DFT results

[PBEsol] HfVC (P3m1): computed energy gap = 0.0 eV
[PBE+D3(BJ)] MgCdSe2 (R3m), on the lattice of MgCdS2: computed energy gap = 1.6 eV
[HSE06] Cd3S2Se (P3m1): computed energy gap = 1.7 eV
[PBE] VNbO4 (Cmmm), -4.5% uniaxial strain along [100], other dimensions held: computed energy gap = 0.0 eV
[r2SCAN] Co5N8 (F-43m): computed energy gap = 0.0 eV
[PBEsol] Ga2AlInO6 (R3), at 4 GPa: computed energy gap = 2.8 eV
[rVV10] Ga2BiI (P3m1): computed energy gap = 0.0 eV
[HSE06@PBE] As2S3 (C2/m), on the lattice of As2Se3: computed energy gap = 1.2 eV [observed: unstrained As2S3 (amorphous): optical gap 2.39 eV (298 K, approximate)]
[LDA] Zn5SSe3Te (Imm2), +3% biaxial strain in the (001) plane: computed energy gap = 1.2 eV
[r2SCAN] MgZnAl4O8 (F-43m): computed energy gap = 5.0 eV
[PBE] HfTa2Si3C6 (P3m1): computed energy gap = 0.0 eV
[LDA] In2GaSe2S (Cm), +1.6% biaxial strain in the (100) plane: computed energy gap = 0.4 eV
[r2SCAN] Mg3HgO4 (Cmmm): computed energy gap = 1.2 eV
[RPBE] Mg3Ga2N4 (C2/c): computed energy gap = 1.5 eV
[PBE] LuScGaAlO6 (Cm): computed energy gap = 3.5 eV
[optB88-vdW] ordered W0.5Mo0.5Te2 (P21/m), +3.6% uniaxial strain along [100]: computed energy gap = 0.0 eV